Calculated properties

In2C3N6 (R32) was studied in DFT-LDA, where its mean high-frequency relative permittivity equals 4.285, its static refractive index n(0) averaged over directions equals 2.070 and its birefringence Δn (n_e − n_o) equals 0.681. Within GGA-PBEsol, CsLuSeTe (R3m) is found to have a B_0 of 34 GPa.